DFT results

Calculations on LaYO<sub>2</sub>Te (space group No. 63) with DD-r2SCANH with spin-orbit coupling yield a DD-r2SCANH minimum direct gap minus fundamental gap of 0.03 eV.
Calculations on LuAlTeO6 (space group P312) with r2SCAN yield a computed minimum direct band gap of 4.31 eV.
Calculations on BaTeF<sub>6</sub> (space group No. 43) with r2SCAN, of the electrons alone, at long wavelengths yield a refractive index (RI) of 1.562 and a birefringence Δn of 0.024.
With r2SCAN+rVV10, we obtain for CuSi<sub>2</sub>AsP<sub>2</sub> (space group No. 9) an electron band mass of 0.38 m_0.